DFT results

Crystal, Symmetry, Theory, E_form [eV per atom]
Zr6RuRh, I4/mmm, MS-PBEl, -0.37